formula, case, method, remark, "electron affinity χ of the negatively poled surface, referenced to the bulk conduction band minimum [eV]"
polar o-phase (Pca21) Hf₀.₅Zr₀.₅O₂ (011) film with 4 layers of metal ions and vacuum on both sides, "[001] polar axis, Hf and Zr on alternating atomic planes, adsorption of 3 H₂O per face plus transfer of 1 H⁺ from the positive to the negative face in each 37 Å² cell", one-shot HSE06 on r2SCAN+rVV10 orbitals and geometries, not checked against measurements; some molecules are loosely bound and turn easily; sensitive to the arrangement of H; the k-mesh can miss a band edge, 1.58